Calculations on an O atom (neighbours In at 2.05 Å (which has 6 O), In at 2.12 Å (6 O), In at 2.15 Å (6 O), In at 2.53 Å (6 O)) in amorphous In-Ga-Zn oxide (In:Ga:Zn = 3:1:1) (defect-free, quenched sample 7, 1 eV broadening, energy scale calibrated to ZnO's measured peak) with LAK with a full core hole on r2SCAN geometries (remark: not checked against measurements; a learned potential made the glass) yield an absolute height of the 1st of 2 peaks in the oxygen K-edge absorption spectrum of 1.10 Mb and a σ_peak (O K-edge, 2nd of 2 peaks) of 0.79 Mb.
Calculations on an O atom (neighbours In at 2.06 Å (which has 5 O), In at 2.07 Å (6 O), In at 2.11 Å (6 O)) in a-InGaZnO (In:Ga:Zn = 5:1:6) (quenched sample no. 6, free of defects, convolved with a 1 eV broadening function, energies calibrated on the observed peak of ZnO) with LAK with a full core hole on r2SCAN geometries (remark: not checked against measurements; a learned potential made the glass) yield an absolute height of the 1st of 3 peaks in the oxygen K-edge absorption spectrum of 0.81 Mb, a σ_peak (O K-edge, 2nd of 3 peaks) of 0.72 Mb and an O K-edge XANES peak cross-section (peak 3 of 3) of 0.41 Mb.
Calculations on an O atom (neighbours Ga at 1.91 Å (which has 4 O), Ga at 1.91 Å (4 O), In at 2.33 Å (5 O), In at 2.42 Å (6 O)) in low-density amorphous InGaZnO₄ (5.24 g/cm³) (quenched sample no. 5, free of defects, convolved with a 1 eV broadening function, energies calibrated on the observed peak of ZnO) with r2SCAN with a full core hole (remark: not checked against measurements; a learned potential made the glass) yield an absolute height of the 1st of 2 peaks in the oxygen K-edge absorption spectrum of 1.18 Mb and a σ_peak (O K-edge, 2nd of 2 peaks) of 0.75 Mb.
With r2SCAN with half a core hole, we obtain for an O atom (neighbours Ga at 1.87 Å (which has 4 O), In at 2.06 Å (7 O), In at 2.18 Å (6 O); 3.84 Å from the defect) at an O vacancy (charge 0; the missing O was bonded to 1 In and 2 Ga; nearest metals Ga at 1.5 Å, In at 1.5 Å, Ga at 2.5 Å, Ga at 3.3 Å and In at 3.4 Å) in In-Ga-O in the amorphous phase (In:Ga at. ratio 1:2) (spectrum broadened by 1 eV, photon energies calibrated using the experimental ZnO peak) (remark: not checked against measurements; a learned potential made the glass) an absolute height of the 1st of 3 peaks in the oxygen K-edge absorption spectrum of 1.06 Mb, a σ_peak (O K-edge, 2nd of 3 peaks) of 0.95 Mb and an O K-edge XANES peak cross-section (peak 3 of 3) of 0.93 Mb.
Calculations on an O atom (neighbours Ga at 1.87 Å (which has 4 O), Ga at 1.89 Å (5 O), Ga at 2.14 Å (6 O)) in amorphous In-Ga-Zn oxide (In:Ga:Zn = 1:4:1) (defect-free, quenched sample 6, 1 eV broadening, energy scale calibrated to ZnO's measured peak) with r2SCAN with half a core hole (remark: not checked against measurements; a learned potential made the glass) yield an absolute height of the 1st of 4 peaks in the oxygen K-edge absorption spectrum of 1.13 Mb, a σ_peak (O K-edge, 2nd of 4 peaks) of 0.80 Mb, an O K-edge XANES peak cross-section (peak 3 of 4) of 0.86 Mb and a σ_abs at the 4th of 4 O K-edge maxima of 0.46 Mb.
Calculations on an O atom (neighbours Ga at 1.87 Å (which has 5 O), Zn at 1.89 Å (4 O), Zn at 1.91 Å (4 O)) in Ga-Zn-O in the amorphous phase (Ga:Zn at. ratio 2:1) (quenched sample no. 5, free of defects, convolved with a 1 eV broadening function, energies calibrated on the observed peak of ZnO) with r2SCAN with a full core hole (remark: not checked against measurements; a learned potential made the glass) yield an absolute height of the 1st of 5 peaks in the oxygen K-edge absorption spectrum of 0.90 Mb, a σ_peak (O K-edge, 2nd of 5 peaks) of 0.92 Mb, an O K-edge XANES peak cross-section (peak 3 of 5) of 0.52 Mb, a σ_abs at the 4th of 5 O K-edge maxima of 0.45 Mb and a σ_abs at the 5th of 5 O K-edge maxima of 0.38 Mb.
Calculations on the mean spectrum of 64 random O atoms in In-Ga-O in the amorphous phase (In:Ga at. ratio 1:1) (defects: none, broadening: 1 eV, energy calibration: ZnO peak (expt.)) with r2SCAN with a full core hole (remark: not checked against measurements; a learned potential made the glass) yield an absolute height of the 1st of 2 peaks in the oxygen K-edge absorption spectrum of 0.91 Mb and a σ_peak (O K-edge, 2nd of 2 peaks) of 0.79 Mb.
With r2SCAN with a full core hole, we obtain for an O atom (neighbours Zn at 1.93 Å (which has 4 O), In at 2.05 Å (5 O), In at 2.13 Å (6 O)) in In-Zn-O in the amorphous phase (In:Zn at. ratio 5:1) (quenched sample no. 5, free of defects, convolved with a 1 eV broadening function, energies calibrated on the observed peak of ZnO) (remark: not checked against measurements; a learned potential made the glass) an absolute height of the 1st of 4 peaks in the oxygen K-edge absorption spectrum of 1.03 Mb, a σ_peak (O K-edge, 2nd of 4 peaks) of 0.73 Mb, an O K-edge XANES peak cross-section (peak 3 of 4) of 0.71 Mb and a σ_abs at the 4th of 4 O K-edge maxima of 0.61 Mb.
Calculations on an O atom (neighbours Ga at 1.93 Å (which has 5 O), Ga at 1.95 Å (5 O), In at 2.27 Å (6 O), In at 2.47 Å (6 O)) in a-InGaZnO (In:Ga:Zn = 3:2:1) (quenched sample no. 7, free of defects, convolved with a 1 eV broadening function, energies calibrated on the observed peak of ZnO) with r2SCAN with half a core hole (remark: not checked against measurements; a learned potential made the glass) yield an absolute height of the 1st of 3 peaks in the oxygen K-edge absorption spectrum of 1.01 Mb, a σ_peak (O K-edge, 2nd of 3 peaks) of 0.74 Mb and an O K-edge XANES peak cross-section (peak 3 of 3) of 1.18 Mb.
Calculations on an O atom (of a hydroxyl; neighbours Zn at 2.09 Å (which has 4 O), In at 2.16 Å (6 O), Zn at 2.18 Å (6 O); H at 0.977 Å; 0.98 Å from the defect) at interstitial H (charge +1; as a hydroxyl; nearest metals Zn at 2.4 Å, Zn at 2.6 Å, In at 2.7 Å, In at 2.7 Å and In at 2.8 Å) in a-InGaZnO (In:Ga:Zn = 2:2:1) (spectrum broadened by 1 eV, photon energies calibrated using the experimental ZnO peak) with r2SCAN with half a core hole (remark: not checked against measurements; a learned potential made the glass) yield an absolute height of the 1st of 4 peaks in the oxygen K-edge absorption spectrum of 0.99 Mb, a σ_peak (O K-edge, 2nd of 4 peaks) of 1.17 Mb, an O K-edge XANES peak cross-section (peak 3 of 4) of 1.05 Mb and a σ_abs at the 4th of 4 O K-edge maxima of 0.50 Mb.
With LAK with a full core hole on r2SCAN geometries, we obtain for an O atom (neighbours Ga at 1.88 Å (which has 5 O), Ga at 1.96 Å (5 O), In at 2.19 Å (6 O), In at 2.33 Å (6 O)) in amorphous In-Ga oxide (In:Ga = 1:5) (defect-free, quenched sample 4, 1 eV broadening, energy scale calibrated to ZnO's measured peak) (remark: not checked against measurements; a learned potential made the glass) an absolute height of the 1st of 3 peaks in the oxygen K-edge absorption spectrum of 1.56 Mb, a σ_peak (O K-edge, 2nd of 3 peaks) of 0.66 Mb and an O K-edge XANES peak cross-section (peak 3 of 3) of 0.68 Mb.
With r2SCAN with half a core hole, we obtain for an O atom (neighbours Ga at 1.86 Å (which has 5 O), In at 2.15 Å (6 O), In at 2.15 Å (6 O), In at 2.27 Å (6 O)) in amorphous In-Ga oxide (In:Ga = 3:1) (defect-free, quenched sample 6, 1 eV broadening, energy scale calibrated to ZnO's measured peak) (remark: not checked against measurements; a learned potential made the glass) an absolute height of the 1st of 3 peaks in the oxygen K-edge absorption spectrum of 1.23 Mb, a σ_peak (O K-edge, 2nd of 3 peaks) of 0.95 Mb and an O K-edge XANES peak cross-section (peak 3 of 3) of 0.95 Mb.
With LAK with a full core hole on r2SCAN geometries, we obtain for an O atom (neighbours Ga at 1.84 Å (which has 5 O), Ga at 1.93 Å (6 O), Zn at 2.05 Å (4 O), Zn at 2.11 Å (4 O)) in Ga-Zn-O in the amorphous phase (Ga:Zn at. ratio 1:2) (quenched sample no. 5, free of defects, convolved with a 1 eV broadening function, energies calibrated on the observed peak of ZnO) (remark: not checked against measurements; a learned potential made the glass) an absolute height of the 1st of 4 peaks in the oxygen K-edge absorption spectrum of 1.29 Mb, a σ_peak (O K-edge, 2nd of 4 peaks) of 0.58 Mb, an O K-edge XANES peak cross-section (peak 3 of 4) of 0.62 Mb and a σ_abs at the 4th of 4 O K-edge maxima of 0.53 Mb.
Calculations on the mean spectrum of 8 random O atoms in amorphous In-Ga-Zn oxide (In:Ga:Zn = 1:1:2) (defect-free, quenched sample 7, 1 eV broadening, energy scale calibrated to ZnO's measured peak) with LAK with a full core hole on r2SCAN geometries (remark: not checked against measurements; a learned potential made the glass) yield an absolute height of the 1st of 2 peaks in the oxygen K-edge absorption spectrum of 0.98 Mb and a σ_peak (O K-edge, 2nd of 2 peaks) of 0.79 Mb.
Calculations on an O atom (neighbours Ga at 1.92 Å (which has 3 O), In at 2.19 Å (6 O), In at 2.21 Å (5 O), In at 2.42 Å (6 O); 2.7 Å from the defect) at an O vacancy (charge 0; the missing O was bonded to 2 In and 2 Ga; nearest metals Ga at 1.6 Å, Ga at 1.7 Å, In at 2.6 Å, In at 2.8 Å and Ga at 3.4 Å) in In-Ga-O in the amorphous phase (In:Ga at. ratio 2:1) (spectrum broadened by 1 eV, photon energies calibrated using the experimental ZnO peak) with LAK with a full core hole on r2SCAN geometries (remark: not checked against measurements; a learned potential made the glass; includes a lasting rearrangement of the glass) yield an absolute height of the 1st of 4 peaks in the oxygen K-edge absorption spectrum of 1.07 Mb, a σ_peak (O K-edge, 2nd of 4 peaks) of 0.56 Mb, an O K-edge XANES peak cross-section (peak 3 of 4) of 0.52 Mb and a σ_abs at the 4th of 4 O K-edge maxima of 0.37 Mb.
Calculations on an O atom (neighbours Ga at 1.92 Å (which has 4 O), Ga at 1.95 Å (4 O), Ga at 1.98 Å (4 O), Zn at 2.22 Å (4 O)) in Ga-Zn-O in the amorphous phase (Ga:Zn at. ratio 1:1) (quenched sample no. 5, free of defects, convolved with a 1 eV broadening function, energies calibrated on the observed peak of ZnO) with LAK with a full core hole on r2SCAN geometries (remark: not checked against measurements; a learned potential made the glass) yield an O K-edge peak absorption cross section (single peak) of 1.64 Mb.
With r2SCAN with a full core hole, we obtain for an O atom (neighbours Zn at 1.96 Å (which has 4 O), In at 2.17 Å (6 O), In at 2.20 Å (6 O), In at 2.22 Å (6 O)) in amorphous In-Ga-Zn oxide (In:Ga:Zn = 2:1:3) (defect-free, quenched sample 1, 1 eV broadening, energy scale calibrated to ZnO's measured peak) (remark: not checked against measurements; a learned potential made the glass) an absolute height of the 1st of 3 peaks in the oxygen K-edge absorption spectrum of 1.20 Mb, a σ_peak (O K-edge, 2nd of 3 peaks) of 0.87 Mb and an O K-edge XANES peak cross-section (peak 3 of 3) of 0.38 Mb.
Calculations on an O atom (neighbours Ga at 1.87 Å (which has 4 O), Ga at 1.95 Å (5 O), Zn at 1.96 Å (4 O)) in a-InGaZnO (In:Ga:Zn = 1:3:2) (quenched sample no. 6, free of defects, convolved with a 1 eV broadening function, energies calibrated on the observed peak of ZnO) with LAK with a full core hole on r2SCAN geometries (remark: not checked against measurements; a learned potential made the glass) yield an absolute height of the 1st of 3 peaks in the oxygen K-edge absorption spectrum of 1.15 Mb, a σ_peak (O K-edge, 2nd of 3 peaks) of 1.00 Mb and an O K-edge XANES peak cross-section (peak 3 of 3) of 0.69 Mb.
With r2SCAN with a full core hole, we obtain for an O atom (neighbours Ga at 1.95 Å (which has 5 O), In at 2.14 Å (5 O), In at 2.16 Å (6 O), In at 2.20 Å (6 O)) in a-InGaZnO (In:Ga:Zn = 4:1:1) (quenched sample no. 5, free of defects, convolved with a 1 eV broadening function, energies calibrated on the observed peak of ZnO) (remark: not checked against measurements; a learned potential made the glass) an absolute height of the 1st of 2 peaks in the oxygen K-edge absorption spectrum of 1.06 Mb and a σ_peak (O K-edge, 2nd of 2 peaks) of 0.93 Mb.
With r2SCAN with a full core hole, we obtain for an O atom (neighbours Zn at 1.94 Å (which has 4 O), In at 2.10 Å (5 O), Zn at 2.15 Å (4 O), Zn at 2.18 Å (5 O), Zn at 2.26 Å (5 O)) in In-Zn-O in the amorphous phase (In:Zn at. ratio 1:2) (quenched sample no. 5, free of defects, convolved with a 1 eV broadening function, energies calibrated on the observed peak of ZnO) (remark: not checked against measurements; a learned potential made the glass) an absolute height of the 1st of 3 peaks in the oxygen K-edge absorption spectrum of 1.07 Mb, a σ_peak (O K-edge, 2nd of 3 peaks) of 0.81 Mb and an O K-edge XANES peak cross-section (peak 3 of 3) of 0.56 Mb.
With r2SCAN with half a core hole, we obtain for an O atom (neighbours Zn at 1.93 Å (which has 4 O), Zn at 2.04 Å (4 O), Zn at 2.07 Å (4 O), In at 2.18 Å (5 O)) in amorphous In-Zn oxide (In:Zn = 1:5) (defect-free, quenched sample 3, 1 eV broadening, energy scale calibrated to ZnO's measured peak) (remark: not checked against measurements; a learned potential made the glass) an absolute height of the 1st of 5 peaks in the oxygen K-edge absorption spectrum of 0.94 Mb, a σ_peak (O K-edge, 2nd of 5 peaks) of 0.90 Mb, an O K-edge XANES peak cross-section (peak 3 of 5) of 0.71 Mb, a σ_abs at the 4th of 5 O K-edge maxima of 0.67 Mb and a σ_abs at the 5th of 5 O K-edge maxima of 0.48 Mb.
Calculations on the mean spectrum of 8 random O atoms in a-InGaZnO (In:Ga:Zn = 1:1:4) (quenched sample no. 6, free of defects, convolved with a 1 eV broadening function, energies calibrated on the observed peak of ZnO) with r2SCAN with half a core hole (remark: not checked against measurements; a learned potential made the glass) yield an O K-edge peak absorption cross section (single peak) of 1.04 Mb.
With LAK with a full core hole on r2SCAN geometries, we obtain for an O atom (neighbours Ga at 1.79 Å (which has 4 O), In at 2.06 Å (6 O)) in a-InGaZnO (In:Ga:Zn = 2:3:1) (quenched sample no. 2, free of defects, convolved with a 1 eV broadening function, energies calibrated on the observed peak of ZnO) (remark: not checked against measurements; a learned potential made the glass) an absolute height of the 1st of 3 peaks in the oxygen K-edge absorption spectrum of 1.00 Mb, a σ_peak (O K-edge, 2nd of 3 peaks) of 0.73 Mb and an O K-edge XANES peak cross-section (peak 3 of 3) of 0.29 Mb.
Calculations on an O atom (neighbours Zn at 1.91 Å (which has 4 O), Zn at 1.98 Å (4 O), In at 2.20 Å (5 O), In at 2.39 Å (6 O); 2.67 Å from the defect) at an O vacancy (charge +2; the missing O was bonded to 3 In and 1 Zn; nearest metals In at 2.2 Å, In at 2.6 Å, Zn at 2.7 Å, In at 2.7 Å and In at 3.3 Å) in a-InGaZnO (In:Ga:Zn = 2:1:1) (spectrum broadened by 1 eV, photon energies calibrated using the experimental ZnO peak) with r2SCAN with half a core hole (remark: not checked against measurements; a learned potential made the glass; includes a lasting rearrangement of the glass) yield an absolute height of the 1st of 4 peaks in the oxygen K-edge absorption spectrum of 1.09 Mb, a σ_peak (O K-edge, 2nd of 4 peaks) of 0.78 Mb, an O K-edge XANES peak cross-section (peak 3 of 4) of 0.49 Mb and a σ_abs at the 4th of 4 O K-edge maxima of 0.48 Mb.
With r2SCAN with a full core hole, we obtain for an O atom (neighbours Zn at 2.03 Å (which has 4 O), In at 2.08 Å (5 O), Zn at 2.09 Å (5 O), In at 2.20 Å (6 O)) in amorphous In-Ga-Zn oxide (In:Ga:Zn = 1:3:6) (defect-free, quenched sample 5, 1 eV broadening, energy scale calibrated to ZnO's measured peak) (remark: not checked against measurements; a learned potential made the glass) an absolute height of the 1st of 2 peaks in the oxygen K-edge absorption spectrum of 0.94 Mb and a σ_peak (O K-edge, 2nd of 2 peaks) of 0.73 Mb.
Calculations on an O atom (neighbours Ga at 1.85 Å (which has 4 O), Zn at 2.04 Å (4 O), In at 2.11 Å (5 O), Zn at 2.26 Å (4 O); 3.52 Å from the defect) at an O vacancy (charge +2; the missing O was bonded to 1 In, 1 Ga and 1 Zn; nearest metals Ga at 1.8 Å, Zn at 2.1 Å, In at 2.4 Å, Zn at 3.3 Å and In at 3.4 Å) in a-InGaZnO (In:Ga:Zn = 5:1:3) (spectrum broadened by 1 eV, photon energies calibrated using the experimental ZnO peak) with r2SCAN with half a core hole (remark: not checked against measurements; a learned potential made the glass) yield an absolute height of the 1st of 3 peaks in the oxygen K-edge absorption spectrum of 1.31 Mb, a σ_peak (O K-edge, 2nd of 3 peaks) of 0.60 Mb and an O K-edge XANES peak cross-section (peak 3 of 3) of 0.55 Mb.
With r2SCAN with half a core hole, we obtain for an O atom (neighbours Ga at 1.85 Å (which has 4 O), Zn at 1.95 Å (4 O), Zn at 1.98 Å (4 O), Zn at 2.29 Å (5 O)) in Ga-Zn-O in the amorphous phase (Ga:Zn at. ratio 1:5) (quenched sample no. 6, free of defects, convolved with a 1 eV broadening function, energies calibrated on the observed peak of ZnO) (remark: not checked against measurements; a learned potential made the glass) an absolute height of the 1st of 2 peaks in the oxygen K-edge absorption spectrum of 1.10 Mb and a σ_peak (O K-edge, 2nd of 2 peaks) of 1.42 Mb.
Calculations on an O atom (of a hydroxyl; neighbours Zn at 1.98 Å (which has 4 O), In at 2.15 Å (5 O), Zn at 2.20 Å (4 O); H at 1.004 Å; 1.0 Å from the defect) at interstitial H (charge +1; as a hydroxyl; nearest metals Zn at 2.5 Å, Zn at 2.5 Å, In at 2.6 Å, Zn at 2.9 Å and Zn at 2.9 Å) in In-Zn-O in the amorphous phase (In:Zn at. ratio 1:1) (spectrum broadened by 1 eV, photon energies calibrated using the experimental ZnO peak) with LAK with a full core hole on r2SCAN geometries (remark: not checked against measurements; a learned potential made the glass) yield an absolute height of the 1st of 2 peaks in the oxygen K-edge absorption spectrum of 1.52 Mb and a σ_peak (O K-edge, 2nd of 2 peaks) of 0.45 Mb.
With r2SCAN with half a core hole, we obtain for an O atom (neighbours Ga at 1.83 Å (which has 4 O), Zn at 1.97 Å (3 O), In at 2.13 Å (4 O); 2.75 Å from the defect) at an O vacancy (charge 0; the missing O was bonded to 2 In and 1 Zn; nearest metals In at 1.7 Å, In at 1.9 Å, Zn at 2.0 Å, Zn at 2.9 Å and Ga at 3.6 Å) in a-InGaZnO (In:Ga:Zn = 2:1:2) (spectrum broadened by 1 eV, photon energies calibrated using the experimental ZnO peak) (remark: not checked against measurements; a learned potential made the glass) an absolute height of the 1st of 2 peaks in the oxygen K-edge absorption spectrum of 1.48 Mb and a σ_peak (O K-edge, 2nd of 2 peaks) of 0.41 Mb.
With LAK with a full core hole on r2SCAN geometries, we obtain for an O atom (neighbours Ga at 1.89 Å (which has 4 O), Ga at 1.90 Å (4 O), Ga at 1.96 Å (4 O)) in Ga-Zn-O in the amorphous phase (Ga:Zn at. ratio 5:1) (quenched sample no. 4, free of defects, convolved with a 1 eV broadening function, energies calibrated on the observed peak of ZnO) (remark: not checked against measurements; a learned potential made the glass) an absolute height of the 1st of 2 peaks in the oxygen K-edge absorption spectrum of 1.39 Mb and a σ_peak (O K-edge, 2nd of 2 peaks) of 0.66 Mb.
With r2SCAN with half a core hole, we obtain for an O atom (neighbours Ga at 1.85 Å (which has 4 O), Ga at 1.91 Å (5 O), Ga at 1.96 Å (5 O); 2.31 Å from the defect) at an O vacancy (charge +2; the missing O was bonded to 4 Ga; nearest metals Ga at 2.1 Å, Ga at 2.2 Å, Ga at 2.3 Å, Ga at 2.5 Å and Ga at 3.4 Å) in amorphous-phase Ga₂O₃ (spectrum broadened by 1 eV, photon energies calibrated using the experimental ZnO peak) (remark: not checked against measurements; a learned potential made the glass) an absolute height of the 1st of 4 peaks in the oxygen K-edge absorption spectrum of 1.14 Mb, a σ_peak (O K-edge, 2nd of 4 peaks) of 0.96 Mb, an O K-edge XANES peak cross-section (peak 3 of 4) of 0.74 Mb and a σ_abs at the 4th of 4 O K-edge maxima of 0.80 Mb.
Calculations on an O atom (neighbours Zn at 1.89 Å (which has 4 O), Zn at 1.95 Å (4 O), In at 2.09 Å (5 O), Zn at 2.10 Å (5 O)) in In-Zn-O in the amorphous phase (In:Zn at. ratio 1:3) (quenched sample no. 7, free of defects, convolved with a 1 eV broadening function, energies calibrated on the observed peak of ZnO) with LAK with a full core hole on r2SCAN geometries (remark: not checked against measurements; a learned potential made the glass) yield an absolute height of the 1st of 3 peaks in the oxygen K-edge absorption spectrum of 0.85 Mb, a σ_peak (O K-edge, 2nd of 3 peaks) of 0.65 Mb and an O K-edge XANES peak cross-section (peak 3 of 3) of 0.36 Mb.